First-principles data

We ran r²SCAN+rVV10 on Nb₄CrCuB₄ (P4/m, no. 83) and found that its average volume per atom is 11 Å³/atom.